First-principles data

- C16H38Br2N2O2 (P-1, No. 2): r2SCAN+rVV10 m_e* at 25° from [1−10] 0.72 m0, m_e* at 4° from [10−1] 1.4 m0, m_e* at 6° from [111] 2.2 m0
- B2Li2S7 (C2/c, No. 15): HSE calculated energy gap 3.2 eV